LuRu3C (space group Pm-3m, #221), biaxially strained by -2.4% in the (110) plane; r2SCAN+SOC; calculated energy gap 0.00 eV
NbWSe2Te2 (space group P3m1, #156); rev-vdW-DF2; calculated energy gap 0.00 eV
GeSi5N8 (space group Pm), +2.4% biaxial strain in the (010) plane; GFN1-xTB (tight binding); calculated energy gap 3.24 eV
Hf2ZrNbO8 (space group Pmm2, #25), -1% strain applied along the [100] axis; DFT-PBE; calculated energy gap 0.00 eV
InGaSb2 (space group F-43m, #216); TPSS; calculated energy gap 0.00 eV; vs experimental value: Ga0.5In0.5Sb (alloy, F-43m): band gap 0.34 eV
Na3Y3Se5S (space group Cm, #8); PBE0@PBE; calculated energy gap 3.60 eV
tetragonal BaTiO3 (space group P4mm, #99), at p = 8 GPa; DFT-PBE; calculated energy gap 1.94 eV; vs experimental value: BaTiO3 (P4mm): band gap 3.2 eV (undoped)
Sn5Ge3Si2 (space group Cm, #8); hybrid DFT (HSE06); calculated energy gap 0.16 eV
ScGaO3 (space group R3c), on the lattice of ScAlO3; DFT-PBEsol; calculated energy gap 4.75 eV
NbTeF2 (space group P4/mmm), +1.2% biaxial strain in the (001) plane; DFT-PBEsol; calculated energy gap 0.00 eV
SbSeS (space group C2/m, #12), at p = 1.5 GPa; revPBE+D3(BJ); calculated energy gap 0.43 eV
InTlBi2 (space group P3m1); RPBE; calculated energy gap 0.00 eV